Within r2SCAN+rVV10, UAsN in I4/mmm is found to have a site magnetic moment (max.) of 1.37 Bohr magnetons, a magnetic polarization J of 0.00 T, a magnitude of the spin polarization at the Fermi level of 0.0 % and a lowest energy among non-FM spin configurations, referenced to FM of -6 meV per magnetic atom.
Within G0W0@r2SCAN (with r2SCAN's spin-orbit coupling added), Cs2Pt3S4 in Fmmm is found to have a calculated minimum direct band gap (G0W0+SOC) of 2.89 eV and a lowest direct bandgap relative to the fundamental bandgap (one-shot GW with spin-orbit interaction) of 0.12 eV.
SrRu6As4 in P-6m2 was studied in PBE, where its formation energy equals -0.31 eV/atom.
K4La7Cl25 in Pm was studied in r2SCAN, where its mass per unit volume equals 3.35 g cm⁻³, its energy above the convex hull of competing phases equals 20 meV atom⁻¹ and its cohesive energy per atom equals 4.43 eV/atom.
SrLaTaO5 in C2 was studied in HSE06, where its calculated smallest direct gap equals 5.29 eV.
In experiments on Yb2O2S (P-3m1), the ordered moment is 1.66 μB (for Yb, 1.5 K). Yb2O2S in P-3m1 was studied in r2SCAN (remark: the magnetic order is undecided), where its site magnetic moment (max.) equals 0.90 Bohr magnetons, its magnetic polarization J equals 0.00 T and its lowest energy among non-FM spin configurations, referenced to FM equals -1 meV per magnetic atom.
EuCd2As2 in P-3m1 was studied in r2SCAN, where its mass per unit volume equals 6.97 g cm⁻³, its energy above the convex hull of competing phases equals -85 meV atom⁻¹, its cohesive energy per atom equals 2.79 eV/atom and its total density of states (TDOS) at E_F equals 0.04 per eV per atom.
Within HSEsol, MgZn2BeTe4 in Pm is found to have a volume of 27.6 Å³ per atom.